Computed values

Q: What does r²SCAN molecular dynamics give for one impact of a neutral 35 eV Ar atom on (2×1)-reconstructed silicon (100) surface with one chlorine atom bonded to each dimer atom (incident along the normal, aimed at a point 0.1 Å from the highest Si atom, on a line that passes 0.75 Å from Cl 1.9 Å above the top and 0.10 Å from Si at the top, slab at 0 K, depths below the host's highest atom, negative above it) (remark: one trajectory, not a mean)?
A: The kinetic energy (KE) of the substrate atoms at a simulation time of 31.4 fs is 20.97 eV, the kinetic energy (KE) of the substrate atoms at a simulation time of 41.3 fs is 22.62 eV, the kinetic energy (KE) of the substrate atoms at a simulation time of 83.2 fs is 18.60 eV, the kinetic energy (KE) of the substrate atoms at a simulation time of 155.2 fs is 9.44 eV, the kinetic energy (KE) of the substrate atoms at a simulation time of 215.2 fs is 9.33 eV and the kinetic energy (KE) of the substrate atoms at a simulation time of 269 fs is 12.62 eV.

Q: What does r²SCAN molecular dynamics give for one impact of a neutral 5 eV H atom on bare W(110) (incident along the normal, aimed at a point 0.1 Å from the highest W atom, on a line that passes 0.10 Å from W at the top and 1.48 Å from W 2.1 Å below the top, slab at 0 K, depths below the host's highest atom, negative above it) (remark: one trajectory, not a mean; leaves out the loss to the electrons, which may be larger)?
A: The kinetic energy (KE) of the substrate atoms at a simulation time of 10.5 fs is 0.09 eV and the kinetic energy (KE) of the substrate atoms at a simulation time of 50.5 fs is 0.03 eV.

Q: What does r²SCAN molecular dynamics give for one impact of a neutral 4 eV Xe atom on pristine platinum (111) surface (target at 0 K, bombarded at 45° to the normal, line of incidence 0.94 and 1.90 Å from two Pt atoms in the top surface plane, depth zero at the highest host atom, negative on the vacuum side) (remark: the total energy wasn't well conserved; one trajectory, not a mean)?
A: The kinetic energy (KE) of the substrate atoms at a simulation time of 461.1 fs is 0.40 eV.